When K3OI (Pm-3m) is calculated with PBEsol, the birefringence (ne − no) is 0.000.
We ran PBEsol on SrCa2As2 (P-3m1) (-1.2% biaxial strain in the (0001) plane) (remark: doubtful: two programs disagree under PBEsol) and found that its birefringence (ne − no) is 0.097.
We ran r2SCAN on Mg2Se5Zn3 (I-4m2) (remark: doubtful: two programs disagree under PBEsol) and found that its birefringence (ne − no) is -0.033.
We ran PBEsol on Na3BiS4 (I-43m) and found that its birefringence (ne − no) is 0.000.
We ran r2SCAN on TaNO (I41md) (remark: doubtful: two programs disagree under PBEsol) and found that its birefringence (ne − no) is -0.058.
We ran PBEsol on CdMg2S4Zn (I-42m) and found that its birefringence (ne − no) is -0.038.
We ran PBEsol on CdN2Si (I-42d) (under 20 GPa pressure) (remark: doubtful: two programs disagree under PBEsol) and found that its birefringence (ne − no) is -0.064.
When AsBaK (F-43m) is calculated with PBEsol, the birefringence (ne − no) is 0.000.
We ran PBEsol on cadmium aluminate (P-42m) (remark: doubtful: two programs disagree under PBEsol) and found that its birefringence (ne − no) is 0.046.
We ran PBEsol on BaBiK (F-43m) and found that its birefringence (ne − no) is 0.000.
When rhombohedral barium titanate (R3m) is calculated with PBEsol (remark: doubtful: two programs disagree under PBEsol), the birefringence (ne − no) is -0.090. In the lab, BaTiO3 (tetragonal, P4mm) shows a size of the birefringence of 0.073 (single crystal, 293 K, average of four crystals, optically negative).
We ran PBEsol on Li4Mg3ZnAs4 (P-43m) and found that its birefringence (ne − no) is 0.000.
When Be2MgS5Zn2 (R3m) is calculated with PBEsol, the birefringence (ne − no) is 0.001.
When AgF6Rb2Rh (Fm-3m) is calculated with LDA, the birefringence (ne − no) is 0.000.
We ran PBEsol on LiOSY (P4/nmm) and found that its birefringence (ne − no) is -0.109.
When magnesium boron nitride (P63/m) is calculated with PBEsol, the birefringence (ne − no) is -0.282.